Calculated properties

1. Ni-Al compound NiAl (Pm3̄m, #221), Na diffusion by exchange with a vacancy, occupying the Al lattice site, associated with a missing Al atom: PBEsol on r2SCAN geometries (remark: the same calculation in r2SCAN missed its lab check; an upper bound) activation energy of diffusion at a fixed vacancy concentration 1.92 eV
2. gaseous In(NMe2)2⁺, singlet, cation of: bis(dimethylamido)indium: ωB97X-D3(BJ) (remark: a ground state's spin is unsure) ZPE 4.481 eV
3. amorphous Al2O3 with 7.2 OH per nm², surface Al atom (bonded to 4 O, and to O of the adsorbate; 1.7 Å below the adsorbate-free surface's top heavy atom) beside reacted HCOOH (split into CHO2 (on Al) and H (on O)), coverage 0.90 per nm²: r2SCAN+rVV10 (remark: one small patch, and a learned potential made the glass; the surface is metastable, as it has a lower form; other products may be lower) shortest Al-O bond distance 1.82 Å, largest bonded Al–O distance 1.95 Å, Al(surface)-O(adsorbate) bond distance 1.84 Å
4. I-covered Cu(111) surface (atomic I adlayer), slab cell with a surface area of 0.9 nm²: rev-vdW-DF2 ΔE_f per adsorbate at 1.1 nm^-2 vs. I2(g), mean -1.73 eV, ΔE_f per adsorbate at 2.2 nm^-2 vs. I2(g), mean -1.75 eV, ΔE_f per adsorbate at 3.3 nm^-2 vs. I2(g), mean -1.75 eV, ΔE_f per adsorbate at 4.4 nm^-2 vs. I2(g), mean -1.76 eV, ΔE_f per adsorbate at 5.5 nm^-2 vs. I2(g), mean -1.65 eV, ΔE_f per adsorbate at 6.7 nm^-2 vs. I2(g), mean -1.49 eV
5. zinc blende BN, N-site vacancy (V(N)), charge +3, atom: B with 3 N at 1.46 Å, 1.9 Å from the defect: r2SCAN ΔSCF (remark: such values missed their lab check, which had only other elements) initial-state B 1s binding-energy shift with respect to the pristine crystal 2.60 eV
6. one Re atom adsorbed on free-standing monolayer h-BN with a six-atom (one-ring) hole whose 6 rim atoms are each capped by one H, at its final position after adsorption: r2SCAN+rVV10 (remark: this method missed its lab check) vertical distance from the sheet midplane 1.44 Å
7. wurtzite GaN (P6₃mc, #186), H dopant on a N site (H(N)), uncharged, H shifted off its lattice site, akin to an interstitial next to a vacancy, 1E20 defects per cm³: r2SCAN + T-matrix and Boltzmann transport (remark: this method missed its lab check) average mass-only phonon-defect scattering rate at 1 THz 0.0015 ns⁻¹, average mass-only phonon-defect scattering rate at 1.5 THz 0.0074 ns⁻¹, average mass-only phonon-defect scattering rate at 2 THz 0.022 ns⁻¹, average mass-only phonon-defect scattering rate at 3 THz 0.10 ns⁻¹, average mass-only phonon-defect scattering rate at 4 THz 0.37 ns⁻¹, average mass-only phonon-defect scattering rate at 6 THz 0.71 ns⁻¹
8. gaseous CrF, name: chromium monofluoride: binary-encounter-Bethe (BEB) theory on Hartree-Fock orbitals with an ωB97M-V threshold (remark: not checked against measurements; Hartree-Fock's electronic state may differ from DFT's) total ionisation cross section σ_ion for 10 eV electrons 0.328 Å², total ionisation cross section σ_ion for 12 eV electrons 0.635 Å², total ionisation cross section σ_ion for 15 eV electrons 1.03 Å², total ionisation cross section σ_ion for 20 eV electrons 1.93 Å², total ionisation cross section σ_ion for 30 eV electrons 3.15 Å², total ionisation cross section σ_ion for 50 eV electrons 4.13 Å²